First-principles data

Q: What does r2SCAN give for hafnium zirconium oxide (Hf3ZrO) (Cm)?
A: The states at the Fermi level per eV per atom of its element (Hf 5d) is 0.58, the states at the Fermi level per eV per atom of its element (Zr 4d) is 0.65 and the states at the Fermi level per eV per atom of its element (O 2p) is 0.030.

Task: estimate the r²SCAN+rVV10 result for As2 Se4 Sn1 (R-3m).
Answer: field gradient Vzz (Sn) -1.12 ×10²¹ V/m², field gradient's asymmetry (Sn) 0.00, field gradient Vzz (As) -1.63 ×10²¹ V/m², field gradient's asymmetry (As) 0.00, quadrupole coupling size (As) 12.2 MHz and highest NQR line (As) 6.11 MHz

Q: What does r²SCAN+rVV10 give for YInCl4 (C2/c)?
A: The calculated least direct gap is 3.62 eV.

Q: What does r2SCAN give for MnGeOSe (P21/c)?
A: The hole mass (at 17° from a) is 0.73 m_e, the hole mass (along b) is 2.4 m_e and the hole mass (at 17° from the normal to the ab plane) is 3.3 m_e.

Task: estimate the r2SCAN result for Rb2Na2BaF7 (C2/m).
Answer: distance to the valence top of the other spin 0.02 eV

Task: estimate the HSE06 result for K6 O9 Se2 (P4_12_12).
Answer: calculated least direct gap 3.75 eV and calculated band gap with spin-orbit coupling 3.75 eV

Q: What does r2SCAN give for SrCaAuSi3 (Fmmm)?
A: The elastic constant (C44) is 32.8 GPa, the elastic constant (C55) is 71.6 GPa and the elastic constant (C66) is 38.6 GPa.

Q: What does r2SCAN give for thulium rhenium oxide (Tm6ReO12) (R-3)?
A: The mean Bader charge (Tm) is 2.20 e, the mean Bader charge (Re) is 2.88 e and the mean Bader charge (O) is -1.34 e.

Task: estimate the r²SCAN+rVV10 result for C6H3N2SBr (P-1).
Answer: mean Bader basin volume (C) 9.6 Å³, mean Bader basin volume (H) 6.3 Å³, mean Bader basin volume (N) 16.2 Å³, mean Bader basin volume (S) 19.8 Å³ and mean Bader basin volume (Br) 35.1 Å³

Task: estimate the r²SCAN+rVV10 result for C7H5N (C2/c).
Answer: field gradient Vzz (N) -9.40 ×10²¹ V/m², field gradient's asymmetry (N) 0.31, quadrupole coupling size (N) 4.65 MHz and highest NQR line (N) 3.84 MHz

Task: estimate the r2SCAN result for In1 Pt2 Rh1 Y3 Zn2 (Amm2).
Answer: unscreened plasma energy of free electrons 3.55 eV, least unscreened plasma energy over polarisations 2.92 eV, lowest plasmon 13.49 eV, plasmonic quality −ε1/ε2 at 633 nm 0.31, sunlight absorbed by an opaque piece 40 % and daylight through a 10 nm film 36 %

Q: What does r²SCAN+rVV10 give for C5H6AgNO3 (P2_1/c)?
A: The hole density of states mass is 18 m_e, the effective density of valence states at 300 K is 2e+21 per cm³ and the distance to the next valence band is 0.00 eV.

Q: What does r²SCAN+rVV10 give for Mg2I3Br (C2/m)?
A: The mean Bader basin volume (Mg) is 6.3 Å³, the mean Bader basin volume (I) is 47.6 Å³ and the mean Bader basin volume (Br) is 40.2 Å³.

Task: estimate the r²SCAN shifted to the HSE06 gap result for cesium gold bromide (Cs5Au4Br) (Immm).
Answer: refractive index at 589 nm (along a) 2.15, refractive index at 589 nm (along b) 2.15 and refractive index at 589 nm (along c) 2.14

Q: What does r²SCAN+rVV10 shifted to the HSE06 gap give for C2H2BrN3Zn (P21/c)?
A: The refractive index at long wavelengths is 1.70, the electronic permittivity is 2.89, the refractive index at 589 nm is 1.72, the birefringence at long wavelengths is 0.113, the birefringence at 589 nm is 0.118 and the Abbe number is 40.

Q: What does r2SCAN give for magnesium iron boride (MgFeB14) (Imma)?
A: The distance to the next valence band of its spin is 0.00 eV.